Computed values

Within LAK on r²SCAN geometries, an O atom (neighbours Zn at 1.84 Å (which has 4 O), In at 2.09 Å (5 O), In at 2.14 Å (5 O); 2.79 Å from the defect) at an O vacancy (charge +2; the missing O was bonded to 1 Ga and 3 Zn; nearest metals Zn at 1.8 Å, Ga at 2.0 Å, Zn at 2.8 Å, Zn at 2.8 Å and In at 3.5 Å) in InGaZnO4 (amorphous, low density, 5.24 g/cm³) (remark: such values missed their lab check; a learned potential made the glass; includes a lasting rearrangement of the glass) is found to have a ¹⁷O NMR quadrupolar coupling parameter C_Q of -2.63 MHz and a η (EFG) of 0.53.